We ran mBEEF on tetragonal LuZnSbO (P4/nmm) and found that its calculated E_g is 0.18 eV.